{"compound": "CdSnO3 (cadmium metastannate)", "space_group": "Pnma, No. 62", "method": "r2SCAN meta-GGA", "volume [Å³ per atom]": 12.1}